Calculated properties

Task: estimate the PBEsol ΔSCF on r2SCAN+rVV10 geometries result for an N atom (in C7H15N2, which has no bond to the surface; bonded to H and 2 C; donating an H bond to O; one of 2 alike) of reacted N,N'-dimethyl-2,4-pentanediimine (enamine) (turned into C7H15N2 (with H from the slab, with no bond to the surface)) on SiO2(101) (α-cristobalite, single SiOH: 4.9 nm⁻²) (coverage 0.61 per nm²) (remark: not checked against measurements; other products may be lower).
Answer: core-level N 1s binding-energy shift (relative to N bonded to H and 2 C in gaseous Hnacnac) 0.72 eV

Q: What does r2SCAN ΔSCF on r2SCAN+rVV10 geometries give for an N atom (in C4H14HfN3; bonded to 2 H and Hf; accepting an H bond from N) of the adsorbed product of the step N-Hf(NMe2)3* + NH3 → N-Hf(NH2)(NMe2)2* + HNMe2 (earlier: Hf(NMe2)4 binds at N-H and loses NMe2 as HNMe2) on (0001)-oriented β-Si3N4 with surface concentrations of 6.0 × 10¹⁴ NH2/cm² and 6.0 × 10¹⁴ NH/cm² (coverage 0.67 per nm²) (remark: not checked against measurements; the product may have lower forms)?
A: The N 1s XPS peak shift in binding energy, referenced to N with 3 bonded H neighbours in NH3 vapour is -4.35 eV, the ΔBE_initial(N 1s) vs. N bonded to 3 H in NH3(g) is -1.70 eV and the screening contribution to the N 1s binding energy shift with respect to N bound to 3 H atoms in gaseous NH3 is -2.65 eV.